Simulation summary

formula & case & theory & remark & distance of closest approach (at 1 eV) [Å] & distance of closest approach (at 3 eV) [Å] & distance of closest approach (at 10 eV) [Å] & distance of closest approach (at 30 eV) [Å] & distance of closest approach (at 100 eV) [Å] & distance of closest approach (at 300 eV) [Å] \\
\hline
isolated system of one neutral magnesium atom and one neutral argon atom & collision: head-on, energy: CM frame, electronic state: lowest found & scalar-relativistic LDA & not checked against measurements & 2.202 & 1.845 & 1.510 & 1.222 & 0.878 & 0.618 \\